{"formula": "BiS3Sb", "sg": "Pnma", "xc": "r2SCAN+rVV10", "ρ_calc [g cm⁻³]": 5.68, "energy relative to competing phases [meV/atom]": 4, "E_coh per atom [eV atom⁻¹]": 3.30}
{"formula": "Ga3NbNi12", "sg": "P4/mmm", "xc": "r²SCAN", "ρ_calc [g cm⁻³]": 9.24, "energy relative to competing phases [meV/atom]": 0, "E_coh per atom [eV atom⁻¹]": 4.72, "electronic density of states at the Fermi level N(E_F) [per eV per atom]": 0.49}
{"formula": "MnCdSb", "sg": "P4/nmm", "xc": "r²SCAN", "ρ_calc [g cm⁻³]": 7.24, "energy relative to competing phases [meV/atom]": 39, "E_coh per atom [eV atom⁻¹]": 2.40, "electronic density of states at the Fermi level N(E_F) [per eV per atom]": 0.40}
{"formula": "Li2MnNiO8P2", "sg": "P21/m", "xc": "r2SCAN+U", "ρ_calc [g cm⁻³]": 3.66, "energy relative to competing phases [meV/atom]": 4}
{"formula": "Hf4TiC5", "sg": "R-3m", "xc": "r²SCAN", "ρ_calc [g cm⁻³]": 11.33, "energy relative to competing phases [meV/atom]": 29, "E_coh per atom [eV atom⁻¹]": 7.89, "electronic density of states at the Fermi level N(E_F) [per eV per atom]": 0.12}
{"formula": "ordered CdSe0.8S0.2", "sg": "P3m1", "xc": "r²SCAN", "ρ_calc [g cm⁻³]": 5.37, "energy relative to competing phases [meV/atom]": 5, "E_coh per atom [eV atom⁻¹]": 2.61}
{"formula": "GaOY3", "sg": "Cmcm", "xc": "r²SCAN", "ρ_calc [g cm⁻³]": 5.55, "energy relative to competing phases [meV/atom]": 36, "E_coh per atom [eV atom⁻¹]": 5.19, "electronic density of states at the Fermi level N(E_F) [per eV per atom]": 0.51}
{"formula": "L21 AlCu2Hf", "xc": "r²SCAN", "ρ_calc [g cm⁻³]": 9.45, "E_coh per atom [eV atom⁻¹]": 4.79, "electronic density of states at the Fermi level N(E_F) [per eV per atom]": 0.283}
{"formula": "CdMgP4Sn2", "sg": "I-4", "xc": "r2SCAN+rVV10", "ρ_calc [g cm⁻³]": 4.14, "energy relative to competing phases [meV/atom]": -1, "E_coh per atom [eV atom⁻¹]": 3.32}
{"formula": "BNb5Si3", "sg": "P63/mcm", "xc": "GGA-PBEsol", "ρ_calc [g cm⁻³]": 7.11, "energy relative to competing phases [meV/atom]": -7, "electronic density of states at the Fermi level N(E_F) [per eV per atom]": 0.49}
{"formula": "OsPZr", "sg": "P-62m", "xc": "r²SCAN", "ρ_calc [g cm⁻³]": 11.27, "energy relative to competing phases [meV/atom]": 27, "E_coh per atom [eV atom⁻¹]": 6.72, "electronic density of states at the Fermi level N(E_F) [per eV per atom]": 0.67}
{"formula": "FeMg24Ni7O32", "sg": "Pm-3m", "xc": "r2SCAN+U", "ρ_calc [g cm⁻³]": 4.37, "energy relative to competing phases [meV/atom]": 4}
{"formula": "Ag2Na2Zn15", "sg": "R-3m", "xc": "r²SCAN", "ρ_calc [g cm⁻³]": 6.82, "energy relative to competing phases [meV/atom]": 25, "E_coh per atom [eV atom⁻¹]": 1.64, "electronic density of states at the Fermi level N(E_F) [per eV per atom]": 0.23}
{"formula": "S6Sb3Y", "sg": "P21/m", "xc": "r2SCAN+rVV10", "ρ_calc [g cm⁻³]": 4.40, "energy relative to competing phases [meV/atom]": 4, "E_coh per atom [eV atom⁻¹]": 3.94}
{"formula": "Cd8Sb15Si8Te", "sg": "C2", "xc": "HSEsol", "ρ_calc [g cm⁻³]": 5.43, "energy relative to competing phases [meV/atom]": 104}
{"formula": "NSr2", "sg": "R-3m", "case": "no spin", "xc": "r²SCAN", "ρ_calc [g cm⁻³]": 3.52, "E_coh per atom [eV atom⁻¹]": 3.48, "electronic density of states at the Fermi level N(E_F) [per eV per atom]": 0.289, "lab value": "NSr2 (R-3m): density = 3.547 g/cm³ (X-ray)"}
{"formula": "Fe2HgO4", "sg": "Fd-3m", "xc": "r2SCAN+U+rVV10", "ρ_calc [g cm⁻³]": 7.38, "energy relative to competing phases [meV/atom]": 67}
{"formula": "CaLa31", "sg": "Pm-3m", "xc": "r²SCAN", "ρ_calc [g cm⁻³]": 5.86, "E_coh per atom [eV atom⁻¹]": 3.87, "electronic density of states at the Fermi level N(E_F) [per eV per atom]": 1.25}
{"formula": "KNi4Sb2", "sg": "R-3m", "xc": "r²SCAN", "ρ_calc [g cm⁻³]": 6.45, "energy relative to competing phases [meV/atom]": 0, "E_coh per atom [eV atom⁻¹]": 3.75, "electronic density of states at the Fermi level N(E_F) [per eV per atom]": 0.65}
{"formula": "Ge3Y2Zn", "sg": "Pnma", "xc": "r²SCAN", "ρ_calc [g cm⁻³]": 6.09, "energy relative to competing phases [meV/atom]": 4, "E_coh per atom [eV atom⁻¹]": 4.29, "electronic density of states at the Fermi level N(E_F) [per eV per atom]": 0.17}
{"formula": "BiDySe3", "sg": "R3m", "xc": "HSE06+D3", "ρ_calc [g cm⁻³]": 7.53, "energy relative to competing phases [meV/atom]": 64}
{"formula": "Ga6Si5", "sg": "R-3c", "xc": "r²SCAN", "ρ_calc [g cm⁻³]": 4.47, "energy relative to competing phases [meV/atom]": 155, "E_coh per atom [eV atom⁻¹]": 3.52}
{"formula": "GaLiNi2", "sg": "I4/mmm", "xc": "r²SCAN", "ρ_calc [g cm⁻³]": 7.23, "energy relative to competing phases [meV/atom]": -20, "E_coh per atom [eV atom⁻¹]": 3.73, "electronic density of states at the Fermi level N(E_F) [per eV per atom]": 0.29}
{"formula": "Cu4Mo5O17", "sg": "P-1", "xc": "r2SCAN+U", "ρ_calc [g cm⁻³]": 5.26, "energy relative to competing phases [meV/atom]": 16}
{"formula": "Au5Cu7", "sg": "C2/m", "xc": "r²SCAN", "ρ_calc [g cm⁻³]": 14.01, "energy relative to competing phases [meV/atom]": 19, "E_coh per atom [eV atom⁻¹]": 3.73, "electronic density of states at the Fermi level N(E_F) [per eV per atom]": 0.26}
{"formula": "HfMnSb2", "sg": "P-3m1", "xc": "r²SCAN", "ρ_calc [g cm⁻³]": 8.45, "energy relative to competing phases [meV/atom]": -13, "E_coh per atom [eV atom⁻¹]": 4.12, "electronic density of states at the Fermi level N(E_F) [per eV per atom]": 0.38}
{"formula": "NaCoPO4", "sg": "Pnma", "xc": "r2SCAN+rVV10", "ρ_calc [g cm⁻³]": 3.97, "energy relative to competing phases [meV/atom]": -22, "E_coh per atom [eV atom⁻¹]": 5.16}
{"formula": "In2TeS4", "sg": "I4/m", "xc": "r²SCAN", "ρ_calc [g cm⁻³]": 4.31, "energy relative to competing phases [meV/atom]": 45, "E_coh per atom [eV atom⁻¹]": 3.19}
{"formula": "TlF3", "sg": "Pnma", "xc": "r²SCAN", "ρ_calc [g cm⁻³]": 8.67, "energy relative to competing phases [meV/atom]": -223, "E_coh per atom [eV atom⁻¹]": 3.19, "lab value": "density = 8.7 g/cm³ (293 K)"}
{"formula": "CuLiPd", "sg": "P3m1", "xc": "r²SCAN", "ρ_calc [g cm⁻³]": 7.52, "energy relative to competing phases [meV/atom]": 33, "E_coh per atom [eV atom⁻¹]": 3.43, "electronic density of states at the Fermi level N(E_F) [per eV per atom]": 0.24}
{"formula": "NaCl-type NRh", "xc": "r²SCAN", "ρ_calc [g cm⁻³]": 9.72, "E_coh per atom [eV atom⁻¹]": 4.33, "electronic density of states at the Fermi level N(E_F) [per eV per atom]": 1.249}
{"formula": "Al4O8Si", "sg": "C2/m", "xc": "r²SCAN", "ρ_calc [g cm⁻³]": 3.55, "energy relative to competing phases [meV/atom]": 61, "E_coh per atom [eV atom⁻¹]": 6.40, "lab value": "Al4O8Si (mullite): density = 3.08 g/cm³ (white fused mullite, 77.7% Al2O3)"}